DFT results

hydroxyl-terminated monoclinic HfO2(-111) with 2.3 terminal and 2.3 bridged OH per nm², band of the bend of OH bonded to two Hf (the higher in wavenumber of 2 such; one mode per cell) at the reacting site before the step O-MoF5* + H2O → O-MoF4(OH)* + HF (earlier: MoF6 binds at O-H and loses F as HF), 1.3 nm² supercell by PBEsol (remark: such values missed their lab check in r2SCAN+rVV10; other bonds also changed, which the equation doesn't show) -> harmonic wavenumber 754 cm-1
AlH(CH3) adsorbed on Al/Sc-terminated Al3Sc(111) precovered with 2.5 (MeCp) per nm², 2.03 nm² surface supercell by r2SCAN+rVV10//rev-vdW-DF2 (remark: the same calculation in rev-vdW-DF2 missed its lab check on clean surfaces; the surface itself rearranges; an adsorbed state may be short-lived; may include a further rebuilding of the surface; the clean surface's cell may differ in width) -> change in adsorption energy from the clean surface (positive if weaker) 0.21 eV
hydroxylated In2O3 (bixbyite) (111), 3.4 bridging OH/nm^2, reaction O-SnMe(NMe2)2* + H2O → O-SnMe(NMe2)(OH)* + HNMe2 (co-reactant's ligand exchange; following O-H* + SnMe(NMe2)3 → O-SnMe(NMe2)2* + HNMe2; the grafted Sn is bonded to one O of the surface), surface cell area 1.78 nm² by transition-state theory on ωB97M-V//r2SCAN+rVV10 (remark: r2SCAN+rVV10 missed its lab check on barriers; the barrier may be largely the molecule's release from another site) -> log10 of the rate constant of crossing the barrier in s⁻¹ (from the adsorbed state, 300 °C) 7.1, log10 of the rate constant of crossing the barrier in s⁻¹ (from the adsorbed state, 400 °C) 7.9
Au(111)/wz-Zn0.67Mg0.33O(0001)/Au(111) heterostructure under short-circuit conditions, 8 cation layers, ordered zigzag chains of the minority cation, mismatch taken up by straining the fcc Au, abrupt interfaces, no domain walls by RPBE on r2SCAN+rVV10 geometries (remark: the same calculation in r2SCAN+rVV10 missed its lab check; an electrode reconstructed; includes any change in the interface's bonding) -> change in the electron barrier on polarization switching (pointing away from the electrode minus toward it) 0.54 eV
MgAl2O4 spinel, Ar in an interstitial position (Ar_{i}) by r²SCAN (remark: the guest may have taken a host atom's site; this charge state isn't settled) -> Bader charge of the Ar atom (defect charge +3) -0.08 e
monoclinic As2Se3, Au in an interstitial position (Au_{i}) by r2SCAN+rVV10 with HSE06 band edges (remark: a lower state may be missing) -> lowest stable charge -1 e
Ni2Si (Pnma), Cl_{i} diffusion by PBEsol on rescaled r2SCAN geometries (remark: not checked against measurements; the small cell strains the interstitial, raising its energy; the small cell strains the saddle, raising its energy; an unconverged hop may be higher) -> migration barrier for diffusion along [010] (without zero-point energy) 0.62 eV, migration barrier for diffusion along [010] (with zero-point energy from r2SCAN) 0.61 eV
reaction Rh(acac)(cod)* → Rh(cyclo[CH2CH2CHCHCH2CHCHCH])(acac)* + H* on Rh(211) precovered with 1.1 acac per nm², 1.78 nm² cell, acac: acetylacetonate, cod: 1,5-cyclooctadiene by harmonic transition-state theory on RPBE//rev-vdW-DF2 (remark: may be too fast, as any rise to the separated fragments isn't counted; the reactant is unbound in this method, so this means little) -> log10 of the forward rate constant in s⁻¹ (200 °C) 7.4, log10 of the forward rate constant in s⁻¹ (300 °C) 8.4, log10 of the forward rate constant in s⁻¹ (400 °C) 9.1
hydroxylated hexagonal La2O3(0001) surface with 10.0 OH/nm², band of the O-H stretch of weakly hydrogen-bonded OH bonded to Hf and two La (one mode per cell) at the reacting site after the step O-H* + O-HfCl3* → (O)2HfCl2* + HCl (earlier: HfCl4 binds at O-H and loses Cl as HCl), 1.2 nm² supercell by r2SCAN+rVV10 (remark: not checked against measurements; one of several forms of this termination; the product may have lower forms) -> infrared intensity (per cell, field normal to the surface) 1.1 km/mol
an intermediate of the gas-phase ligand exchange Pt(acac)2 + AlI3 → Pt(acac)I + Al(acac)I2, singlet, with both the old and the new bonds, off the path; acac: acetylacetonate by PBE0-D3(BJ)//ωB97X-D3(BJ) (remark: not checked against measurements) -> enthalpy at 298 K relative to the separated reactants -153.5 kJ/mol
Ge at the coincidence boundary between Mo (110) and TiN (001), area per solute 0.84 nm², supercell with 12:10 surface cells, rotation angle 26.2°, in-plane strains in TiN of -1.9% and -4.1% by r²SCAN (remark: not checked against measurements; an idealized interface, with no sites tried inside the TiN) -> segregation energy from a substitutional site in bulk Mo (negative if bound) (most stable site) -1.12 eV
amorphous In-Ga-Zn oxide (In:Ga:Zn = 1:3:6), O atom (bonded to 4 Zn; 2.61 Å from the defect) at an O vacancy holding two H (charge 0; as two H on metals; the missing O was bonded to 4 Zn; nearest metals Zn at 1.8 Å, Zn at 2.1 Å, Zn at 2.4 Å, Zn at 2.8 Å and Ga at 3.4 Å) by LAK on r2SCAN geometries (remark: such values missed their lab check; a learned potential made the glass) -> quadrupole coupling C_Q of ¹⁷O 1.74 MHz
reaction Ta(NH3)Cp2* → Ta(NH3)(Cp)* + (Cp)* on N-terminated ε-TaN(10-11) by r2SCAN+rVV10//rev-vdW-DF2 (remark: this method puts whole depositions too far uphill) -> reaction energy (each species adsorbed separately) -0.88 eV
hydroxylated β-Ga2O3(010), with 5.8 terminal OH and 5.8 bridging OH per nm², C atom (in CH3Ga; bonded to 3 H and Ga) of the adsorbed product of the step O-H* + O-GaMe2* → (O)2GaMe* + CH4 (earlier: GaMe3 binds at O-H and loses Me as CH4), coverage 0.73 per nm² by PBEsol ΔSCF on r2SCAN+rVV10 geometries (remark: not checked against measurements; the product may have lower forms) -> core-level C 1s binding-energy shift (relative to C bonded to 3 H and Ga in gaseous GaMe3) -1.11 eV
amorphous oxide of In and Ga in the atomic ratio 1:5, O atom (bonded to 1 In and 2 Ga; 3.02 Å from the defect) at interstitial H (charge -1; as H on metal; nearest metals Ga at 1.6 Å, Ga at 2.3 Å, Ga at 2.4 Å, Ga at 2.8 Å and Ga at 3.0 Å) by HSE06 on r2SCAN geometries (remark: such values missed their lab check; a learned potential made the glass; usually not the lowest form at this charge) -> quadrupole coupling C_Q of ¹⁷O 4.73 MHz
a-InGaZnO (In:Ga:Zn = 2:1:3), Zn atom (bonded to 5 O; 3.38 Å from the defect) at an O vacancy holding one H (charge +1; as H on metal; the missing O was bonded to 1 In and 2 Zn; nearest metals Zn at 1.8 Å, In at 2.0 Å, Zn at 2.6 Å, Zn at 3.4 Å and Zn at 3.4 Å) by LAK on r2SCAN geometries (remark: such values missed their lab check; a learned potential made the glass) -> quadrupole coupling C_Q of ⁶⁷Zn 7.3 MHz